Relaxed structures from a DFT study of these cases:
- an O vacancy with added NH near the interface of amorphous Al2O3 on ZnO(11-20)
- an O vacancy near the interface of amorphous Al2O3 on ZnO(11-20)

They can include metastable forms and reference structures, such as a clean host or a free molecule. Learned potentials proposed many of the starting structures, and made any amorphous part.

A periodic cell (Al50HNO138Zn64, charge +2), relaxed in HSE06:
254
Lattice="11.2082 0 0 0 10.4233 0 0 0 24.4161" pbc="T T T"
Zn 7.545 2.694 0.256
O 3.94 7.16 0.517
O 9.686 1.745 0.567
Zn 3.836 5.157 0.619
O 7.568 10.046 0.596
Zn 9.563 10.208 0.584
O 1.869 4.619 0.748
O 7.573 4.606 0.684
O 3.788 2.076 0.842
Zn 1.871 2.621 0.789
O 9.481 7.284 0.832
Zn 1.989 7.909 0.778
Zn 7.641 7.937 0.841
O 2.002 9.81 0.795
Zn 3.745 0.067 0.937
Zn 9.324 5.255 0.936
O 6.729 2.085 2.194
Zn 6.655 5.197 2.243
Zn 6.731 0.131 2.306
Zn 10.356 2.524 2.251
O 4.742 4.649 2.285
Zn 4.837 7.805 2.268
O 4.879 9.796 2.339
O 10.39 9.774 2.334
Zn 1.042 10.4 2.345
O 1.047 1.968 2.384
Zn 4.885 2.681 2.394
O 10.414 4.526 2.372
O 1.127 7.182 2.437
O 6.692 7.198 2.366
Zn 10.481 7.819 2.437
Zn 1.043 5.228 2.466
O 9.485 1.966 3.926
Zn 7.624 2.626 3.853
O 7.597 4.6 3.92
O 3.92 7.208 3.925
O 7.62 9.793 3.903
O 3.914 1.969 3.952
Zn 2.034 2.572 3.978
O 2.033 4.555 4.006
Zn 3.886 5.229 3.953
Zn 9.471 5.173 3.999
O 9.5 7.156 4.017
Zn 2.053 7.836 4.028
Zn 7.629 7.805 3.978
O 2.036 9.807 3.983
Zn 3.912 10.405 3.962
Zn 9.487 10.409 3.952
O 6.719 1.966 5.515
Zn 10.441 2.571 5.531
Zn 6.701 5.197 5.543
Zn 6.716 10.407 5.535
O 1.103 1.956 5.609
Zn 4.851 2.592 5.563
O 4.828 4.576 5.568
O 10.443 4.553 5.606
Zn 1.102 5.181 5.618
O 1.115 7.162 5.642
O 6.714 7.176 5.617
Zn 4.847 7.798 5.566
Zn 10.448 7.782 5.619
O 4.849 9.775 5.573
O 10.438 9.763 5.573
Zn 1.095 10.399 5.591
Zn 7.666 2.563 7.123
O 9.536 1.936 7.183
O 3.924 1.954 7.191
Zn 2.053 2.568 7.212
O 2.047 4.55 7.24
O 7.656 4.545 7.156
Zn 3.912 5.184 7.189
Zn 9.523 5.164 7.226
O 3.928 7.164 7.219
Zn 2.054 7.785 7.245
Zn 7.664 7.789 7.216
O 2.041 9.763 7.212
O 7.657 9.763 7.158
Zn 3.909 10.393 7.173
Zn 9.525 10.376 7.197
O 9.531 7.144 7.269
Zn 6.734 5.183 8.74
O 6.748 1.936 8.776
Zn 4.886 2.58 8.774
Zn 10.489 2.566 8.763
O 4.863 4.565 8.829
Zn 1.12 5.155 8.847
Zn 4.893 7.782 8.813
O 10.458 9.716 8.83
O 4.858 9.755 8.787
Zn 1.107 10.382 8.816
Zn 6.722 10.378 8.762
O 1.147 1.944 8.878
O 10.456 4.545 8.878
O 1.143 7.138 8.913
O 6.768 7.156 8.894
Zn 10.473 7.739 8.868
Zn 7.703 2.542 10.348
O 9.567 1.901 10.394
O 4.004 1.955 10.42
O 7.673 4.526 10.355
Zn 3.912 5.177 10.416
Zn 2.157 7.786 10.448
O 2.053 9.744 10.418
O 7.669 9.737 10.371
Zn 9.531 10.34 10.433
Zn 3.918 10.392 10.374
Zn 2.135 2.538 10.468
O 2.058 4.534 10.48
Zn 9.551 5.084 10.532
O 4.015 7.152 10.489
Zn 7.704 7.778 10.496
O 9.577 7.084 10.592
Zn 10.633 2.309 11.94
Zn 6.657 5.17 11.863
Zn 10.61 7.815 12.035
O 4.908 9.785 11.975
Zn 6.788 10.301 12.045
O 6.825 1.955 12.079
Zn 4.877 2.509 12.093
O 10.537 4.322 12.145
O 4.828 4.538 12.12
Zn 1.21 5.107 12.141
Zn 4.92 7.79 12.142
O 10.487 9.773 12.1
Zn 1.225 10.297 12.135
O 1.309 1.846 12.183
O 1.25 7.151 12.236
O 6.816 7.091 12.27
O 7.799 4.278 13.203
O 7.921 9.293 13.243
O 2.629 9.432 13.247
O 9.303 1.544 13.391
O 3.703 1.65 13.41
Al 7.781 2.485 13.499
O 2.414 4.234 13.484
O 3.748 6.81 13.464
Al 3.993 5.053 13.644
Al 2.271 7.776 13.598
Al 4.112 10.358 13.55
Al 7.928 7.508 13.691
Al 2.146 2.437 13.79
N 8.489 5.414 13.839
Al 9.523 9.922 13.754
Al 10.158 4.465 13.893
O 9.797 7.875 13.971
O 0.445 2.945 14.361
O 0.245 5.558 14.421
O 11.045 0.121 14.566
O 5.429 9.982 14.559
O 6.792 1.934 14.822
H 8.14 5.322 14.793
Al 10.372 1.79 14.881
O 4.929 4.243 14.905
O 1.213 8.115 15.045
Al 10.977 7.107 15.062
O 9.422 3.441 15.174
Al 1.365 4.397 15.34
Al 6.824 0.153 15.35
O 7.486 7.301 15.435
O 8.624 10.304 15.485
O 2.361 0.402 15.696
Al 0.976 9.828 15.715
O 2.491 2.987 15.754
O 2.771 5.543 15.787
Al 6.11 3.128 15.943
Al 3.782 4.134 16.312
O 4.927 7.679 16.344
O 6.903 4.772 16.358
Al 6.178 6.418 16.53
O 10.213 6.709 16.577
O 10.278 1.668 16.658
O 0.343 4.403 16.84
Al 8.626 7.4 16.795
Al 3.142 1.472 16.862
O 4.622 2.654 16.926
Al 10.081 3.405 16.859
Al 3.445 6.748 17.032
Al 9.466 0.06 17.101
O 6.382 10.362 17.052
O 11.114 9.626 17.181
O 7.222 2.542 17.323
O 4.648 5.398 17.483
Al 5.025 9.111 17.611
O 1.734 6.846 17.745
O 3.914 0.038 17.821
O 8.777 8.82 17.798
Al 7.473 4.185 17.915
O 7.309 6.8 17.928
Al 0.212 5.913 17.993
O 9.209 4.321 18.119
Al 7.011 1.096 18.276
O 2.168 1.604 18.439
O 3.908 7.874 18.46
O 8.696 0.71 18.624
O 2.831 4.163 18.826
Al 11.101 8.986 18.859
Al 7.579 8.249 18.995
Al 1.365 3.054 19.134
Al 4.551 4.491 19.057
O 10.654 7.257 19.111
Al 2.833 0.133 19.198
O 6.3 4.111 19.229
Al 2.379 7.664 19.186
O 6.115 9.187 19.186
O 1.632 9.24 19.302
O 10.894 2.385 19.357
O 0.403 4.729 19.369
Al 9.993 3.936 19.761
O 6.296 1.455 19.953
Al 9.712 1.246 20.082
O 10.402 9.927 20.185
O 8.655 2.764 20.271
O 2.179 6.627 20.498
O 8.148 7.743 20.544
Al 5.689 10.28 20.53
Al 6.993 3.096 20.573
Al 2.377 4.816 20.712
Al 9.787 6.946 20.676
O 3.896 10.315 20.663
O 4.228 4.741 20.78
O 1.819 3.059 20.876
O 9.48 5.215 20.897
O 6.884 4.373 21.805
O 11.044 7.621 21.757
O 10.154 1.173 21.944
O 6.643 9.641 21.862
O 1.386 0.171 22.022
Al 10.889 9.927 21.955
Al 5.304 5.074 22.131
Al 1.665 1.971 22.208
O 5.465 6.832 22.161
Al 1.606 7.09 22.162
Al 7.101 7.772 22.163
O 1.859 5.273 22.383
Al 3.127 10.107 22.361
Al 8.673 4.93 22.523
O 2.936 8.268 22.527
O 3.309 1.568 22.724
O 8.499 6.775 22.775
O 8.786 3.273 23.066
Al 10.13 2.263 23.355
Al 4.577 7.918 23.419
O 10.174 9.219 23.427
O 0.681 2.767 23.479
O 4.63 4.154 23.499
O 6.131 1.561 23.622
O 10.31 5.3 23.585
Al 10.235 7.363 23.557
O 4.52 9.799 23.571
Al 6.364 10.153 23.627
Al 4.564 2.38 23.678
Al 0.851 5.076 23.775
O 6.392 8.236 23.826
O 0.873 6.981 23.911

A periodic cell (Al50HNO138Zn64, charge +2), relaxed in HSE06:
254
Lattice="11.2082 0 0 0 10.4233 0 0 0 24.4161" pbc="T T T"
Zn 7.535 2.698 0.248
O 3.932 7.162 0.509
O 9.679 1.749 0.562
Zn 3.826 5.159 0.612
O 7.559 10.049 0.586
Zn 9.554 10.213 0.576
O 1.859 4.621 0.741
O 7.567 4.611 0.679
O 3.78 2.08 0.838
Zn 1.863 2.623 0.779
O 9.472 7.288 0.825
Zn 1.981 7.911 0.765
Zn 7.633 7.939 0.828
O 1.995 9.813 0.789
Zn 3.738 0.071 0.928
Zn 9.318 5.259 0.933
O 6.725 2.09 2.191
Zn 10.35 2.528 2.245
Zn 6.649 5.202 2.238
Zn 6.726 0.136 2.296
O 4.736 4.654 2.278
Zn 4.83 7.809 2.253
O 4.875 9.801 2.328
O 10.383 9.78 2.327
Zn 1.036 10.404 2.337
O 1.041 1.972 2.377
Zn 4.881 2.686 2.385
O 10.408 4.529 2.368
O 1.12 7.186 2.427
O 6.686 7.203 2.357
Zn 10.475 7.824 2.425
Zn 1.038 5.232 2.459
Zn 7.621 2.633 3.848
O 3.911 1.976 3.946
O 9.482 1.972 3.924
O 7.591 4.607 3.919
Zn 3.881 5.233 3.947
O 3.914 7.212 3.91
O 7.617 9.799 3.894
Zn 3.909 10.412 3.948
Zn 9.484 10.415 3.944
Zn 2.031 2.578 3.968
O 2.028 4.561 4.002
Zn 9.466 5.178 3.991
O 9.494 7.162 4.007
Zn 2.048 7.841 4.014
Zn 7.624 7.811 3.966
O 2.033 9.813 3.975
O 6.722 1.976 5.516
Zn 10.44 2.578 5.528
Zn 6.699 5.202 5.546
Zn 4.844 7.804 5.544
Zn 6.715 10.417 5.525
O 1.103 1.964 5.603
Zn 4.852 2.6 5.552
O 4.826 4.582 5.563
O 10.439 4.559 5.598
Zn 1.1 5.186 5.618
O 1.109 7.168 5.629
O 6.711 7.182 5.609
Zn 10.445 7.791 5.601
O 4.85 9.781 5.556
O 10.437 9.772 5.566
Zn 1.095 10.408 5.582
Zn 7.669 2.578 7.122
O 7.659 9.772 7.148
O 9.539 1.948 7.189
O 3.928 1.959 7.181
Zn 2.058 2.578 7.201
O 2.047 4.56 7.242
O 7.649 4.559 7.169
Zn 3.915 5.188 7.189
Zn 9.518 5.172 7.213
O 3.926 7.169 7.195
Zn 2.053 7.791 7.226
Zn 7.659 7.797 7.204
O 2.042 9.769 7.203
Zn 3.91 10.4 7.152
Zn 9.525 10.389 7.187
O 9.523 7.154 7.252
O 6.766 1.947 8.784
Zn 4.9 2.583 8.758
Zn 10.496 2.575 8.769
O 4.862 4.562 8.826
Zn 6.731 5.189 8.771
Zn 4.902 7.786 8.776
Zn 10.465 7.758 8.834
O 10.459 9.737 8.831
O 4.868 9.76 8.761
Zn 1.112 10.395 8.805
Zn 6.731 10.389 8.753
O 1.154 1.954 8.866
O 10.467 4.556 8.855
Zn 1.137 5.162 8.864
O 1.126 7.148 8.889
O 6.776 7.167 8.892
Zn 3.915 10.405 10.333
O 4.002 1.961 10.4
O 9.594 1.954 10.435
Zn 7.719 2.58 10.352
O 7.673 4.563 10.384
Zn 3.931 5.141 10.44
O 3.999 7.12 10.415
Zn 2.17 7.77 10.406
O 2.056 9.732 10.403
O 7.694 9.734 10.352
Zn 9.537 10.404 10.419
Zn 2.138 2.576 10.451
O 2.048 4.563 10.517
Zn 9.57 5.074 10.499
Zn 7.711 7.777 10.489
O 9.598 7.113 10.602
Zn 10.791 7.967 11.869
O 4.912 9.75 11.91
O 6.811 1.896 12.042
Zn 10.669 2.418 11.998
Zn 6.784 10.292 12.005
Zn 4.881 2.507 12.068
O 4.882 4.525 12.138
Zn 6.776 5.084 12.05
Zn 4.834 7.752 12.056
O 10.521 9.854 12.094
Zn 1.286 10.343 12.121
O 1.347 1.866 12.152
O 10.503 4.401 12.156
Zn 1.173 5.091 12.235
O 1.31 7.164 12.216
O 6.678 7.078 12.3
H 9.214 6.599 12.485
O 8.03 4.184 13.217
O 8.033 9.285 13.16
O 2.666 9.437 13.246
O 3.769 1.605 13.412
O 9.3 1.55 13.424
Al 7.754 2.483 13.445
O 2.456 4.183 13.475
N 9.132 6.633 13.507
O 3.753 6.795 13.456
Al 4.183 10.317 13.505
Al 4.002 5.038 13.646
Al 2.301 7.783 13.598
Al 7.557 7.692 13.729
Al 9.521 10.092 13.71
Al 2.211 2.386 13.787
Al 9.706 4.737 13.795
O 10.077 7.689 13.894
O 0.587 2.78 14.417
O 0.207 5.436 14.403
O 5.579 9.904 14.425
O 11.024 0.114 14.596
O 6.78 1.963 14.81
Al 10.399 1.867 14.883
O 4.94 4.267 14.922
Al 11.153 6.971 15.15
O 1.28 8.106 15.075
O 9.528 3.599 15.168
Al 1.315 4.292 15.323
Al 6.818 0.213 15.367
O 7.412 7.314 15.447
O 8.588 10.281 15.454
O 2.384 0.389 15.713
Al 0.981 9.839 15.726
O 2.543 2.976 15.799
O 2.737 5.536 15.778
Al 6.129 3.169 15.951
Al 3.78 4.153 16.324
O 4.898 7.693 16.339
O 6.89 4.788 16.396
O 10.179 1.707 16.636
Al 6.136 6.408 16.566
O 10.214 6.685 16.581
Al 8.611 7.365 16.774
Al 3.147 1.495 16.873
Al 10.068 3.458 16.854
O 0.381 4.375 16.898
O 4.654 2.688 16.965
Al 3.407 6.755 17.016
O 6.339 10.4 17.039
Al 9.443 0.063 17.074
O 11.104 9.653 17.184
O 7.255 2.554 17.319
O 4.626 5.425 17.492
Al 5.002 9.114 17.622
O 1.704 6.855 17.745
O 3.913 0.056 17.839
O 8.764 8.809 17.752
Al 7.477 4.197 17.934
O 7.3 6.801 17.934
Al 0.207 5.895 18.032
O 9.214 4.359 18.139
Al 6.996 1.115 18.273
O 2.152 1.606 18.439
O 3.882 7.884 18.452
O 8.673 0.684 18.621
O 2.812 4.17 18.818
Al 11.086 8.992 18.854
Al 4.536 4.478 19.049
Al 7.582 8.26 18.977
Al 1.349 3.056 19.119
O 10.638 7.261 19.113
Al 2.816 0.141 19.202
O 6.289 4.111 19.234
Al 2.361 7.673 19.185
O 6.11 9.193 19.171
O 10.876 2.389 19.347
O 1.614 9.248 19.302
O 0.403 4.736 19.422
Al 9.982 3.936 19.775
O 6.28 1.46 19.95
Al 9.696 1.243 20.068
O 10.386 9.928 20.182
O 8.638 2.762 20.262
O 2.17 6.634 20.494
O 8.138 7.757 20.534
Al 5.676 10.282 20.518
Al 6.978 3.097 20.577
Al 2.349 4.815 20.694
Al 9.769 6.949 20.678
O 3.884 10.313 20.663
O 4.208 4.737 20.771
O 1.812 3.049 20.864
O 9.457 5.217 20.901
O 6.867 4.374 21.808
O 11.031 7.618 21.756
O 10.143 1.179 21.937
O 6.628 9.645 21.852
O 1.374 0.172 22.018
Al 10.877 9.933 21.95
Al 5.284 5.076 22.119
Al 1.655 1.972 22.2
O 5.452 6.835 22.151
Al 1.593 7.089 22.157
Al 7.088 7.777 22.151
O 1.839 5.271 22.37
Al 3.115 10.108 22.358
Al 8.653 4.934 22.525
O 2.922 8.269 22.527
O 3.296 1.568 22.724
O 8.487 6.783 22.767
O 8.772 3.273 23.06
Al 10.119 2.266 23.347
Al 4.567 7.919 23.41
O 10.166 9.223 23.422
O 0.671 2.773 23.472
O 4.616 4.158 23.493
Al 10.226 7.366 23.55
O 6.12 1.565 23.616
O 10.295 5.301 23.582
O 4.51 9.801 23.566
Al 6.353 10.155 23.618
Al 4.552 2.384 23.671
Al 0.837 5.071 23.766
O 6.381 8.239 23.817
O 0.862 6.979 23.906

A periodic cell (Al50HNO138Zn64, charge +1, net moment 1 μB), relaxed in HSE06:
254
Lattice="11.2082 0 0 0 10.4233 0 0 0 24.4161" pbc="T T T"
Zn 7.54 2.709 0.238
O 3.95 7.169 0.494
O 9.683 1.753 0.567
Zn 3.843 5.164 0.6
O 7.562 10.049 0.577
Zn 9.556 10.218 0.577
O 1.87 4.635 0.735
O 7.568 4.609 0.705
O 3.786 2.088 0.82
Zn 1.865 2.63 0.769
O 9.476 7.295 0.815
Zn 2 7.922 0.764
Zn 7.633 7.935 0.803
O 2.008 9.82 0.806
Zn 3.752 0.078 0.907
Zn 9.323 5.261 0.914
O 6.721 2.086 2.195
Zn 10.352 2.532 2.248
Zn 4.833 7.813 2.246
Zn 6.729 0.133 2.288
O 4.734 4.655 2.277
Zn 6.648 5.204 2.254
O 6.689 7.207 2.343
O 4.874 9.804 2.325
O 10.386 9.784 2.332
Zn 1.039 10.412 2.343
O 1.046 1.981 2.374
Zn 4.878 2.684 2.378
O 10.41 4.534 2.361
O 1.125 7.188 2.42
Zn 10.479 7.827 2.413
Zn 1.041 5.234 2.454
O 3.908 1.974 3.94
O 9.481 1.971 3.925
Zn 7.618 2.627 3.85
O 7.59 4.601 3.93
Zn 3.88 5.231 3.947
O 3.915 7.211 3.901
O 7.614 9.797 3.893
Zn 3.906 10.409 3.948
Zn 2.028 2.577 3.973
O 2.026 4.561 3.998
Zn 9.466 5.175 3.988
O 9.493 7.159 3.988
Zn 2.048 7.84 4.012
Zn 7.624 7.808 3.958
O 2.029 9.813 3.981
Zn 9.482 10.413 3.951
O 6.715 1.964 5.514
Zn 10.432 2.567 5.54
Zn 4.84 7.797 5.546
Zn 6.711 10.403 5.532
O 1.098 1.957 5.603
Zn 4.845 2.588 5.555
O 10.433 4.549 5.596
O 4.821 4.573 5.562
Zn 1.093 5.18 5.615
Zn 6.696 5.192 5.558
O 1.106 7.163 5.619
O 6.705 7.172 5.593
Zn 10.439 7.785 5.589
O 4.842 9.775 5.56
O 10.426 9.768 5.577
Zn 1.087 10.4 5.591
Zn 7.658 2.555 7.126
O 3.919 1.946 7.179
O 9.526 1.927 7.189
Zn 2.046 2.563 7.213
O 2.039 4.545 7.232
O 7.641 4.538 7.179
Zn 3.906 5.174 7.191
Zn 9.515 5.154 7.223
O 9.513 7.136 7.214
O 3.917 7.154 7.185
Zn 2.045 7.776 7.231
Zn 7.646 7.77 7.205
O 7.644 9.749 7.155
O 2.034 9.756 7.205
Zn 3.903 10.385 7.167
Zn 9.512 10.367 7.216
O 6.745 1.921 8.777
Zn 10.474 2.518 8.797
Zn 4.875 2.56 8.774
O 4.849 4.544 8.829
Zn 1.103 5.135 8.85
Zn 6.726 5.146 8.788
Zn 4.857 7.768 8.796
Zn 10.469 7.752 8.806
O 4.85 9.744 8.78
Zn 1.098 10.374 8.815
Zn 6.721 10.357 8.773
O 1.143 1.934 8.868
O 10.443 4.501 8.858
O 1.127 7.119 8.872
O 6.727 7.125 8.865
O 10.445 9.729 8.852
Zn 7.727 2.491 10.347
O 9.585 1.842 10.445
O 3.975 1.938 10.401
O 7.669 4.484 10.421
Zn 3.884 5.149 10.422
O 3.942 7.127 10.433
O 9.545 7.075 10.415
Zn 7.694 7.744 10.447
O 2.024 9.726 10.414
O 7.684 9.705 10.365
Zn 3.884 10.375 10.367
Zn 2.099 2.518 10.491
O 2.023 4.517 10.487
Zn 9.552 5.096 10.499
Zn 2.072 7.763 10.458
Zn 9.569 10.262 10.543
Zn 6.689 5.145 11.947
O 4.905 9.756 11.942
O 6.784 1.878 12.038
Zn 10.627 2.361 12.011
Zn 6.785 10.247 12.033
Zn 4.846 2.506 12.07
O 10.496 4.344 12.142
O 4.838 4.527 12.105
Zn 10.442 7.614 12.095
Zn 4.825 7.766 12.074
O 1.291 1.796 12.18
Zn 1.197 5.096 12.186
O 1.218 7.148 12.234
O 6.698 7.096 12.236
O 10.484 9.605 12.228
Zn 1.175 10.242 12.151
O 8.003 9.312 13.221
O 2.646 9.412 13.209
N 9.241 6.537 13.267
O 3.721 1.619 13.391
O 9.279 1.617 13.42
O 2.437 4.179 13.437
O 7.702 4.195 13.387
O 3.731 6.786 13.431
Al 7.694 2.397 13.459
Al 4.125 10.331 13.526
Al 3.975 5.03 13.636
Al 7.767 7.614 13.607
Al 2.267 7.765 13.584
Al 2.166 2.388 13.806
Al 9.949 4.879 13.776
Al 9.556 9.906 13.923
H 7.518 4.539 14.282
O 0.547 2.901 14.401
O 0.299 5.601 14.429
O 5.478 9.965 14.505
O 11.05 0.253 14.608
Al 10.374 1.943 14.848
O 6.75 1.967 14.849
O 9.866 8.27 14.844
O 4.914 4.218 14.88
O 9.508 3.767 15.097
O 1.348 8.168 15.101
Al 11.164 7.115 15.244
Al 1.33 4.351 15.342
O 7.432 7.314 15.343
Al 6.765 0.226 15.398
O 8.54 10.395 15.507
O 2.384 0.444 15.664
O 2.765 5.551 15.742
Al 0.976 9.897 15.713
O 2.528 2.998 15.787
Al 6.125 3.173 15.999
O 6.897 4.823 16.211
Al 3.789 4.157 16.298
O 4.946 7.71 16.341
Al 8.894 7.71 16.308
Al 6.234 6.479 16.455
O 10.111 1.825 16.595
O 10.275 6.631 16.671
Al 10.002 3.576 16.803
Al 3.151 1.509 16.858
O 0.382 4.371 16.894
O 4.64 2.684 16.965
Al 3.442 6.754 17.003
O 6.328 0.073 17.086
Al 9.436 0.167 17.079
O 11.085 9.736 17.199
O 7.268 2.736 17.365
O 4.617 5.395 17.46
Al 5.013 9.121 17.624
O 1.716 6.839 17.72
O 8.689 8.789 17.661
O 3.892 0.042 17.802
Al 7.446 4.553 17.903
Al 0.184 5.915 18.016
O 7.236 6.571 17.96
O 9.206 4.426 18.147
Al 7.037 1.248 18.245
O 2.161 1.619 18.431
O 3.872 7.885 18.429
O 8.688 0.729 18.615
O 2.803 4.185 18.834
Al 7.579 8.083 18.863
Al 11.1 9.04 18.86
Al 4.527 4.51 19.041
Al 1.341 3.072 19.105
O 10.685 7.318 19.132
O 6.133 9.093 19.133
Al 2.832 0.15 19.184
O 6.28 4.179 19.224
Al 2.345 7.672 19.152
O 1.627 9.264 19.289
O 10.881 2.4 19.355
O 0.403 4.756 19.415
Al 9.979 3.952 19.748
O 6.298 1.473 19.917
Al 9.702 1.269 20.079
O 10.39 9.957 20.189
O 8.654 2.778 20.29
Al 5.732 10.253 20.44
Al 6.985 3.136 20.514
O 2.175 6.652 20.482
O 8.143 7.724 20.478
O 3.927 10.312 20.627
Al 2.339 4.827 20.674
Al 9.791 6.969 20.656
O 4.201 4.747 20.772
O 1.802 3.059 20.862
O 9.48 5.235 20.892
O 6.884 4.378 21.794
O 11.039 7.641 21.76
O 6.65 9.648 21.819
O 1.398 0.172 22.002
O 10.157 1.189 21.953
Al 10.891 9.944 21.951
Al 5.296 5.08 22.099
O 5.465 6.838 22.133
Al 1.608 7.11 22.138
Al 7.103 7.782 22.101
Al 1.667 1.974 22.188
Al 3.151 10.118 22.317
O 1.844 5.29 22.361
Al 8.666 4.947 22.493
O 2.944 8.282 22.51
O 3.318 1.574 22.696
O 8.496 6.798 22.751
O 8.801 3.308 23.088
Al 10.135 2.277 23.356
Al 4.585 7.925 23.389
O 10.179 9.237 23.427
O 0.692 2.753 23.48
O 4.636 4.164 23.485
Al 10.235 7.379 23.538
O 6.136 1.57 23.617
O 10.316 5.331 23.578
O 4.527 9.81 23.55
Al 6.37 10.16 23.589
Al 4.567 2.389 23.654
Al 0.856 5.116 23.766
O 6.398 8.247 23.784
O 0.883 7.006 23.9
